Task: estimate the HSE06 hybrid DFT result for Ir2AuZn3 [Cmmm, orthorhombic] (remark: without LO-TO splitting).
Answer: highest zone-center phonon frequency 220 cm⁻¹

Task: estimate the r2SCAN meta-GGA result for Bi2O2Te [I4/mmm, tetragonal] (ε_biax = +1.6% in the (110) plane, all other strains zero).
Answer: energy relative to the unstrained cell 5.686 meV/atom and mean in-plane stress, positive in tension 2.675 GPa